1. Hf₂SrBaO₆ (Fm3̄m): PBEsol (remark: doubtful: it includes the strain energy of another functional's geometry) total energy minus that of the P4/mmm configuration in which 33% of pairs are unlike 3.690 meV per atom